Simulation summary

1. otherwise clean InP(001)-2×4 with mixed dimers, reaction AsH3(g) + Cl* → AsH2* + HCl(g) (exchange with a surface group; the molecule's H atom bonds to the surface group's Cl atom, and the rest of the molecule stays on the surface) at a surface In atom, a neighbouring P bears H, 2.77 nm² cell: r2SCAN+rVV10 net charge of the reacting In atom from Bader analysis of the transition state 0.54 e, net charge of the reacting Cl atom from Bader analysis of the transition state -0.48 e, net charge of the reacting As atom from Bader analysis of the transition state 0.20 e, net charge of the reacting H atom from Bader analysis of the transition state 0.31 e